DFT results

Task: estimate the WC result for KPbTa2O6 in Fm-3m, cubic (-1% [110] uniaxial strain).
Answer: DOS near E_F (about ±0.2 eV) 0.243 states/eV per atom

Q: What does PET-MAD-S 1.6+D3(BJ) (machine-learned potential) give for C5H4N2Se2 in P21/m, monoclinic?
A: The V/N is 12 Å³/atom.

Task: estimate the r2SCAN+rVV10 result for CoNiCu3 in Imm2.
Answer: DOS near E_F (about ±0.2 eV) 0.493 states/eV per atom, spin polarisation near the Fermi level -36.17 % and highest spin magnetic moment among all atomic sites 1.994 μ_B

Q: What does r²SCAN give for V2WFe2 in R-3m, rhombohedral (remark: doubtful)?
A: The bulk modulus K is 186 GPa.